AuIn$_2$ [Pnma, no. 62] (-1% (001) biaxial strain) was studied in GGA-PBEsol, where its DOS within ~0.4 eV of E$_F$ equals 0.381 states/eV per atom, its strain energy per atom equals 1.896 meV per atom and its average in-plane stress (σ$_{xx}$ + σ$_{yy}$)/2 (tensile > 0) equals -1.168 GPa. Co$_2$Al$_5$ [R$\bar{3}$m, no. 166] (FM ordering) was studied in LDA, where its DOS within ~0.4 eV of E$_F$ equals 0.662 states/eV per atom, its spin polarization around the Fermi energy equals -12.62 % and its maximum site-projected spin moment equals 0.440 μB.